r2SCAN predicts that cubic Er3InN(211) surface in Pm-3m, cubic has a work function of 3.0 eV.
r2SCAN gives a neutral missing Mg atom in cubic ScMg2Ag in F-43m, cubic (μ_Mg at the Mg-rich limit) a formation energy of 0.3 eV.
r2SCAN predicts that orthorhombic CsCdInTe3 in Cmcm, orthorhombic has a shear modulus of 10 GPa and a Young's modulus of 26 GPa.
HSE06 gives In12Ta(PF6)11F6 in P-3m1 a calculated band gap of 5.3 eV.